Simulation summary

Crystal	Space group	Functional	Heat of formation [eV per atom]
Co3NTe	Fd-3m, cubic	GGA-PBEsol	-0.1
AgF3	C2/c	r²SCAN	-1.1
K2ScCrO4	R-3m, rhombohedral	r²SCAN+U	-2.6
Sc7Pt3	P63mc, hexagonal	r²SCAN	-0.9
NaBC	P-6m2, hexagonal	r²SCAN+rVV10	-0.1
NaCo2CrS4	R-3m, rhombohedral	r²SCAN	-0.9
K3Ti2F9	C2	r²SCAN+U	-3.5
Sc4Fe5Co3	P2	GGA-PBE	-0.3